Calculated properties

Al(CH₃)₂Cl(ads) + Ti(CH₃)Cl₃(ads) → Al(CH₃)₂Cl₂(ads) + Ti(CH₃)Cl₂(ads) on Al-terminated γ-TiAl(110) by harmonic transition-state theory on rev-vdW-DF2 (remark: this method missed its lab check on barriers; the saddle is only one stage's, and another may be higher; DFT didn't follow the whole path) => 200 °C forward rate constant per site at unit coverages, log10(k/s⁻¹) 4.7, 300 °C forward rate constant per site at unit coverages, log10(k/s⁻¹) 6.4, 400 °C forward rate constant per site at unit coverages, log10(k/s⁻¹) 7.5, common logarithm of the rate constant of the back reaction in s⁻¹ per site, at 300 °C and unit coverages 9.2
reaction W(N(CH3)2)2* → W(CH3NCH2)(N(CH3)2)* + H* on W(110) by harmonic transition-state theory on rev-vdW-DF2 (remark: this method missed its lab check on barriers) => log10 of the forward rate coefficient in s⁻¹ at 200 °C 4.4, log10 of the forward rate coefficient in s⁻¹ at 300 °C 5.9, log10 of the forward rate coefficient in s⁻¹ at 400 °C 7.0, common logarithm of the rate constant of the back reaction in s⁻¹ per site, at 300 °C and unit coverages -1.3
dissociation of adsorbed CH₂NH₂ into adsorbed CHNH₂ and H on Rh(111) by harmonic transition-state theory on rev-vdW-DF2 (remark: this method missed its lab check on barriers) => log10 of the forward rate coefficient in s⁻¹ at 200 °C 8.8, log10 of the forward rate coefficient in s⁻¹ at 300 °C 9.5, log10 of the forward rate coefficient in s⁻¹ at 400 °C 10.0, common logarithm of the rate constant of the back reaction in s⁻¹ per site, at 300 °C and unit coverages 7.7
elementary step Ta(HF)(NH)F₄(ad) → Ta(NH)F₄(ad) + HF(ad) on ε-TaN(101̄1) terminated by N atoms by harmonic transition-state theory on RPBE//rev-vdW-DF2 (remark: a bond is so stretched that an adsorbate may be little more than its pieces; freeing the products takes more than this barrier; no saddle was found on the path; a reactant or product has no intact minimum) => log10 of the forward rate coefficient in s⁻¹ at 200 °C 13.0, log10 of the forward rate coefficient in s⁻¹ at 300 °C 13.1, log10 of the forward rate coefficient in s⁻¹ at 400 °C 13.1
AlH₂(CH₃)(a) → AlH(CH₃)(a) + H(a) on Al₃Sc(111)-Al/Sc by harmonic transition-state theory on RPBE//rev-vdW-DF2 => log10 of the forward rate coefficient in s⁻¹ at 200 °C 13.0, log10 of the forward rate coefficient in s⁻¹ at 300 °C 13.1, log10 of the forward rate coefficient in s⁻¹ at 400 °C 13.1, common logarithm of the rate constant of the back reaction in s⁻¹ per site, at 300 °C and unit coverages 10.1, log10 of the reactive sticking coefficient at 300 °C 0.0
the reaction Ru(acac)3* + H* → Ru(acac)2* + Hacac* on Ru(10-11), Hacac: acetylacetone (enol), acac: acetylacetonate by harmonic transition-state theory on rev-vdW-DF2 (remark: this method missed its lab check on barriers; close to its periodic image, so may depend on the cell's size; the saddle is only one stage's, and another may be higher; the barrier may be far too high, as the path may not begin at the reactant's lowest pose; DFT didn't follow the whole path) => 200 °C forward rate constant per site at unit coverages, log10(k/s⁻¹) -6.2, 300 °C forward rate constant per site at unit coverages, log10(k/s⁻¹) -2.7, 400 °C forward rate constant per site at unit coverages, log10(k/s⁻¹) -0.3, common logarithm of the rate constant of the back reaction in s⁻¹ per site, at 300 °C and unit coverages -1.8
AlFI₂(a) → AlI₂(a) + F(a) on IrAl(110)-Al/Ir by harmonic transition-state theory on RPBE//rev-vdW-DF2 (remark: further bonds break past the saddle) => log10 of the forward rate coefficient in s⁻¹ at 200 °C -1.4, log10 of the forward rate coefficient in s⁻¹ at 300 °C 1.0, log10 of the forward rate coefficient in s⁻¹ at 400 °C 2.7, common logarithm of the rate constant of the back reaction in s⁻¹ per site, at 300 °C and unit coverages 10.5, log10 of the reactive sticking coefficient at 300 °C -0.1
reaction Ni(dmap)* → Ni(CH3N(CH3)CHCH(CH3)O)* + H* on Si-terminated NiSi2(111), dmap: 1-dimethylamino-2-propoxide by harmonic transition-state theory on optB88-vdW//rev-vdW-DF2 (remark: the same calculation in rev-vdW-DF2 missed its lab check on barriers; the barrier may be too low, as DFT didn't follow the whole path) => log10 of the forward rate coefficient in s⁻¹ at 200 °C -5.0, log10 of the forward rate coefficient in s⁻¹ at 300 °C -1.7, log10 of the forward rate coefficient in s⁻¹ at 400 °C 0.6, common logarithm of the rate constant of the back reaction in s⁻¹ per site, at 300 °C and unit coverages 1.6
scission of surface-bound Al(CH₃)ClF into surface-bound AlClF and CH₃ on the Al/Rh termination of RhAl(110) by harmonic transition-state theory on rev-vdW-DF2 (remark: this method missed its lab check on barriers) => log10 of the forward rate coefficient in s⁻¹ at 200 °C 9.2, log10 of the forward rate coefficient in s⁻¹ at 300 °C 9.6, log10 of the forward rate coefficient in s⁻¹ at 400 °C 10.0, common logarithm of the rate constant of the back reaction in s⁻¹ per site, at 300 °C and unit coverages 10.4, log10 of the reactive sticking coefficient at 300 °C 0.0
the reaction Ti(N(CH3)2)(Cp)* → Ti(N(CH3)2)* + (Cp)* on Al-terminated Al3Ti(110) by harmonic transition-state theory on RPBE//rev-vdW-DF2 (remark: the program warned about an electronic state) => log10 of the forward rate coefficient in s⁻¹ at 200 °C -8.3, log10 of the forward rate coefficient in s⁻¹ at 300 °C -4.4, log10 of the forward rate coefficient in s⁻¹ at 400 °C -1.7, common logarithm of the rate constant of the back reaction in s⁻¹ per site, at 300 °C and unit coverages 6.0
SiICH₂CHCH₂* → CH₂CHCH₂* + SiI* on Si-terminated IrSi(011) (lattice parameters b < a < c) by harmonic transition-state theory on optB88-vdW//rev-vdW-DF2 (remark: the same calculation in rev-vdW-DF2 missed its lab check on barriers) => log10 of the forward rate coefficient in s⁻¹ at 200 °C 3.9, log10 of the forward rate coefficient in s⁻¹ at 300 °C 5.6, log10 of the forward rate coefficient in s⁻¹ at 400 °C 6.8
CH₃CH* → CH₂CH* + H* on the Si-terminated tetragonal WSi₂(112) surface by harmonic transition-state theory on r2SCAN+rVV10//rev-vdW-DF2 (remark: the same calculation in rev-vdW-DF2 missed its lab check on barriers; the surface itself rearranges) => log10 of the forward rate coefficient in s⁻¹ at 200 °C 2.1, log10 of the forward rate coefficient in s⁻¹ at 300 °C 4.0, log10 of the forward rate coefficient in s⁻¹ at 400 °C 5.3